{"compound": "CH3NC(CH3)NCH(ads) → CH3NC(CH3)NC(ads) + H(ads) on the Ru(10-15) surface", "method": "optB88-vdW//rev-vdW-DF2", "remark": "not checked against measurements", "ΔE of reaction with adsorbates at infinite separation [eV]": -0.41}
{"compound": "reaction CHNC(CH3)NC* + O* → CNC(CH3)NC* + OH* on the Ni(111) surface", "method": "rev-vdW-DF2", "remark": "not checked against measurements", "ΔE of reaction with adsorbates at infinite separation [eV]": -0.50}
{"compound": "reaction Hf(N(CH3)2)4* → Hf(CH3NCH2)(N(CH3)2)3* + H* on Hf/N-terminated HfN(100)", "method": "RPBE//rev-vdW-DF2", "remark": "this method puts whole depositions too far uphill; the program warned about an electronic state", "ΔE of reaction with adsorbates at infinite separation [eV]": -0.70}
{"compound": "the reaction Mo(CO)3* → Mo(CO)2* + CO* on Mo(111)", "method": "optB88-vdW//rev-vdW-DF2", "remark": "this method puts whole depositions too far uphill", "ΔE of reaction with adsorbates at infinite separation [eV]": 0.08}
{"compound": "TiN(111) surface with a full O monolayer at bulk-continuation N sites, one in three O present as O-H", "system": "reaction O-H* + Ru(tmm)(CO)3 → O-Ru(CO)3(tmm·H)* (Ru(tmm)(CO)3 = tricarbonyl(trimethylenemethane)ruthenium) at a full inhibitor layer of trimethoxy(propyl)silane (bound by Si(nPr)(OMe)3 + H* → SiC5H13O2* + CH4O; 1.8 per nm²), simulation cell cross-section 1.62 nm²", "method": "r2SCAN+rVV10", "remark": "not checked against measurements", "reaction energy to the adsorbed products, relative to the separated reactants [eV]": 0.68}
{"compound": "bond scission in SiF3I* yielding SiF3* + I* on hexagonal MoSi2(10-11) terminated by Si atoms", "method": "rev-vdW-DF2", "remark": "not checked against measurements; the surface itself rearranges", "ΔE of reaction with adsorbates at infinite separation [eV]": -1.21}
{"compound": "splitting of CH3C(CH)NCHCHNC(CH)CH3* into CH3C(CH)NCHCHN* + CH3CCH* on the mixed aluminum/nickel-terminated NiAl(110) surface", "method": "r2SCAN+rVV10//rev-vdW-DF2", "remark": "not checked against measurements", "ΔE of reaction with adsorbates at infinite separation [eV]": -0.50}
{"compound": "amorphous GeS2 network", "system": "reaction Ge-S + HF → Ge-F + H-S of one molecule with one Ge-S bond, single 2.25 Å bond picked for low TS energy, attacked Ge 4-fold coordinated by S, leaving S 2-fold coordinated by Ge, bond angle at that S 104°", "method": "r2SCAN on r2SCAN+rVV10 geometries", "remark": "the same calculation in r2SCAN+rVV10 missed its lab check on reaction energies; a learned potential made the glass; other bonds change too; includes a lasting rearrangement of the glass", "reaction energy ΔE referenced to the isolated molecule and the bare glass, negative if favorable [eV]": -0.44}
{"compound": "the reaction SiH3F* → SiH2F* + H* on Si-terminated NiSi2(111)", "method": "optB88-vdW//rev-vdW-DF2", "remark": "not checked against measurements", "ΔE of reaction with adsorbates at infinite separation [eV]": -0.67}
{"compound": "amorphous Ta2O5 with 4.7 OH per nm²", "system": "reaction [C2H3O2]* + MoCl5 → Cl* + [C2H3O2]MoCl4* at a full inhibitor layer of acetic acid (bound by AcOH + OH* → C2H3O2* + H2O; 3.9 per nm²), less one molecule per cell,, 1.27 nm² cell", "method": "HSE06-D3(BJ)//r2SCAN+rVV10", "remark": "not checked against measurements; in the adsorbed product the ligand only bridges to the surface; one patch of a glass that a learned potential made; other bonds change too; the slab has a lower form", "reaction energy to the adsorbed products, relative to the separated reactants [eV]": -1.58}
{"compound": "amorphous Si2N2O network", "system": "reaction Si-N + NH3 → Si-NH2 + H-N of one molecule with one Si-N bond, single typical site: bond length 1.75 Å, Si under attack with 4 N neighbors, departing N with 3 Si neighbors and angles to the bond of 90° and 151°", "method": "r2SCAN+rVV10", "remark": "this method missed its lab check on reaction energies; a learned potential made the glass", "reaction energy ΔE referenced to the isolated molecule and the bare glass, negative if favorable [eV]": 2.08}
{"compound": "the reaction Ir(C2H4)(acac)* → Ir(C2H4)* + acac* on Ir(211)", "system": "acac: acetylacetonate", "method": "r2SCAN+rVV10//rev-vdW-DF2", "remark": "this method puts whole depositions too far uphill", "ΔE of reaction with adsorbates at infinite separation [eV]": -0.59}
{"compound": "cleavage of hydrogen from surface-bound RuH(PF3)3, with Ru(PF3)3 and H both staying adsorbed, on RuAl(100) terminated by aluminum", "method": "optB88-vdW//rev-vdW-DF2", "remark": "this method puts whole depositions too far uphill", "ΔE of reaction with adsorbates at infinite separation [eV]": -0.57}
{"compound": "otherwise adsorbate-free Ge(001)-2×1 at −3.0% in-plane strain", "system": "reaction BH2* → BH* + H* (decomposition of an adsorbed fragment; the group's H moves to a surface Ge atom that is two bonds from its site, and its B atom bonds to a surface Ge atom that is bonded to its site) at the two atoms of one dimer (Ge-BH2 and Ge-H), periodic surface cell, 2.41 nm²", "method": "HSE06-D3(BJ)//r2SCAN+rVV10", "remark": "not checked against measurements; the surface rearranged as it relaxed", "E_rxn [eV]": 0.65}
{"compound": "reaction Ir(cod)* → Ir* + cod* on Si-terminated IrSi(011) (axes b < a < c)", "system": "cod: 1,5-cyclooctadiene", "method": "optB88-vdW//rev-vdW-DF2", "remark": "this method puts whole depositions too far uphill", "ΔE of reaction with adsorbates at infinite separation [eV]": 1.43}
{"compound": "Si0.5Ge0.5(100)-(2×1), with one H on each dimer atom", "system": "etch step (*Ge)2(*SiH)GeH + O(g) → (*Ge)2(*SiH)Ge• + OH(g) (O• taking H), 1.22 nm² cell", "method": "rev-vdW-DF2//r2SCAN+rVV10", "remark": "not checked against measurements; a structure isn't fully relaxed; one random arrangement of the alloy; other bonds change too", "energy of reaction from infinitely separated reactants to surface-bound products prior to desorption [eV]": -4.11, "desorption energy E_des of the volatile product [eV]": 2.50}
{"compound": "(0001) surface of rhenium carrying 3.8 O per nm² on the terrace", "system": "etch step *ReO + *O → ReO2(g) (the Re is an adatom, and takes O from the terrace), 1.05 nm^2 surface supercell", "method": "rev-vdW-DF2//r2SCAN+rVV10", "remark": "not checked against measurements; the open-shell product is less sure", "ΔE_rxn including desorption of the products [eV]": 5.60, "ΔE_des of the gaseous product [eV]": 5.41, "desorption energy of the gaseous product from its lowest adsorbed form found [eV]": 5.89}
{"compound": "reaction SiCl2F2* → SiCl2F* + F* on Ru/Si-terminated CsCl-type RuSi(110)", "method": "r2SCAN+rVV10//rev-vdW-DF2", "remark": "not checked against measurements", "ΔE of reaction with adsorbates at infinite separation [eV]": -0.51}
{"compound": "elementary step *CHCCHCC → *CCCHCC + *H over Sc/Si-terminated ScSi(010) (lattice parameters ordered c < a < b)", "method": "RPBE//rev-vdW-DF2", "remark": "not checked against measurements", "ΔE of reaction with adsorbates at infinite separation [eV]": 0.04}
{"compound": "amorphous TiO2 surface with an OH density of 4.1 nm⁻²", "system": "reaction O-[C6H11]* + Ru(EtCp)2 → O-Ru(EtCp)* + [C6H11]EtCp (Ru(EtCp)2 = bis(ethylcyclopentadienyl)ruthenium) at a full inhibitor layer of 3-hexyne (bound by hexyne + H* → C6H11*; 2.7 per nm²), simulation cell cross-section 1.46 nm²", "method": "optB88-vdW//r2SCAN+rVV10", "remark": "not checked against measurements; one patch of a glass that a learned potential made", "reaction energy to the adsorbed products, relative to the separated reactants [eV]": 0.45}
{"compound": "model native oxide of W: a-WO3, 4.1 OH nm⁻²", "system": "reaction [C2H3O2]* + Ru(tmm)(CO)3 → [C2H3O2]Ru(tmm)(CO)2* + CO (Ru(tmm)(CO)3 = tricarbonyl(trimethylenemethane)ruthenium) at a full inhibitor layer of acetic acid (bound by AcOH + OH* → C2H3O2* + H2O; 3.4 per nm²), less one molecule per cell,, simulation cell cross-section 1.46 nm²", "method": "r2SCAN+rVV10", "remark": "not checked against measurements; one patch of a glass that a learned potential made", "reaction energy to the adsorbed products, relative to the separated reactants [eV]": 0.72, "ΔE, separated reactants → separated products [eV]": 1.00}
{"compound": "Si(100)-(2×1), with one H on each dimer atom", "system": "reaction Si-H* + BuSH → Si-SBu* + H2 (BuSH = butanethiol), 1.18 nm² cell", "method": "r2SCAN+rVV10", "remark": "not checked against measurements", "reaction energy to the adsorbed products, relative to the separated reactants [eV]": -0.74, "ΔE, separated reactants → separated products [eV]": -0.75}
{"compound": "breakdown of adsorbed Al(N(CH3)2)2Br into surface-bound Al(N(CH3)2)Br and N(CH3)2 fragments on the aluminum-terminated (110) face of Al3Ti", "method": "rev-vdW-DF2", "remark": "this method puts whole depositions too far uphill", "ΔE of reaction with adsorbates at infinite separation [eV]": 0.01}
{"compound": "the reaction CH3C(CH)CH2* → CH3C(CH)CH* + H* on W(110)", "method": "optB88-vdW//rev-vdW-DF2", "remark": "not checked against measurements", "ΔE of reaction with adsorbates at infinite separation [eV]": -0.52}
{"compound": "reaction Co(Cp)* → Co* + (Cp)* on Al/Co-terminated CoAl(110)", "method": "optB88-vdW//rev-vdW-DF2", "remark": "this method puts whole depositions too far uphill; the program warned about an electronic state", "ΔE of reaction with adsorbates at infinite separation [eV]": 0.83}
{"compound": "(111) surface of aluminum carrying 0.9 Br per nm² on the terrace", "system": "etch step *AlBr + *Br → AlBr2(g) (the Al is an adatom, and takes Br from the terrace), 1.10 nm^2 surface supercell", "method": "rev-vdW-DF2//r2SCAN+rVV10", "remark": "not checked against measurements; the open-shell product is less sure", "ΔE_rxn including desorption of the products [eV]": 1.97, "ΔE_des of the gaseous product [eV]": 2.24}
{"compound": "CH3N(CH2)CHCN(CH3)CH3(ads) → CH3N(CH)CHCN(CH3)CH3(ads) + H(ads) on the Co(0001) surface", "method": "rev-vdW-DF2", "remark": "not checked against measurements", "ΔE of reaction with adsorbates at infinite separation [eV]": -0.11}
{"compound": "amorphous Al2O3 surface with an OH density of 7.2 nm⁻²", "system": "reaction SiCl4 → SiCl3* + Cl*, simulation cell cross-section 1.11 nm²", "method": "HSE06-D3(BJ)//r2SCAN+rVV10", "remark": "not checked against measurements; a product has no bond to the surface, and might desorb; one patch of a glass that a learned potential made; other bonds change too; the slab has a lower form", "energy change from isolated reactants to adsorbed products, surface annealed [eV]": -1.36}
{"compound": "amorphous SiO2 with 4.1 Si-CH3 per nm²", "system": "reaction MoCl5 → MoCl4(CH3)* + Cl* (in which the surface's Si-C bond parts, with what it took from the surface in brackets), 1.45 nm² cell", "method": "optB88-vdW//r2SCAN+rVV10", "remark": "not checked against measurements; may include the release of crowding strain; one patch of a glass that a learned potential made; the slab may have a lower form", "reaction energy to the adsorbed products, relative to the separated reactants [eV]": -0.50}
{"compound": "the reaction MoO2Cl2* → MoO2Cl* + Cl* on Si-terminated Mo5Si3(110)", "method": "optB88-vdW//rev-vdW-DF2", "remark": "this method puts whole depositions too far uphill", "ΔE of reaction with adsorbates at infinite separation [eV]": -0.82}
{"compound": "the reaction acac* + H2O* → Hacac* + OH* on Rh(211)", "system": "Hacac: acetylacetone (enol), acac: acetylacetonate", "method": "RPBE//rev-vdW-DF2", "remark": "not checked against measurements", "ΔE of reaction with adsorbates at infinite separation [eV]": -0.18}
{"compound": "the reaction AlCl2F* → AlClF* + Cl* on Al/Ir-terminated IrAl(110)", "method": "optB88-vdW//rev-vdW-DF2", "remark": "this method puts whole depositions too far uphill", "ΔE of reaction with adsorbates at infinite separation [eV]": 0.08}